Formula  Symmetry  Method  Bulk modulus [GPa]
rhombohedral Zn5In  R32, no. 155  PET-OMAD-S (machine-learned potential)  66